Calculated properties

| crystal | symmetry | system | theory | remark | result |
|---|---|---|---|---|---|
| AlInGaP₂As | Pmm2, orthorhombic | 2 + 2 superlattice | PET-MAD-S 1.6 (machine-learned potential) | - | energy of formation -0.51 eV/atom |
| TaVCN | P3m1, trigonal | - | DFT-LDA | - | density of states within about 0.4 eV of the Fermi level 0.607 states/eV per atom |
| tantalum(IV) sulfide | - | ultrathin sheet, two layers, turned 180°, S over Ta | PBE+D3(BJ) | - | lattice constant a 3.306 Å; mean distance to the nearest neighbour 2.469 Å; height between the outermost atoms 9.172 Å; spacing of the two layers' centres 6.034 Å |
| Ag₂CuAuPd₂Sn₂ | Pm, monoclinic | 1 + 1 superlattice | DFT (PBEsol) | - | density of states within about 0.4 eV of the Fermi level 0.352 states/eV per atom |
| BaSrZrSnO6 | P4/mmm | 2 + 2 superlattice | MACE-MPA-0+D3(BJ) (machine-learned potential) | - | volume 14.4 Å³/atom |
| cubic perovskite strontium zirconium oxide | - | - | PW91 | doubtful | hole mass (harmonic mean over directions) 1.272 m_e |
| Cd₂Hg₂Zn₂Se₃S₃ | Pm, monoclinic | 1 + 1 superlattice | PBE+D3(BJ) | doubtful: it includes the strain energy of another functional's geometry | energy of formation -0.50 eV/atom |
| In2Te3 | - | sheet, two layers, parallel, Te over In | r2SCAN+D3(BJ) | - | work function 5.47 eV |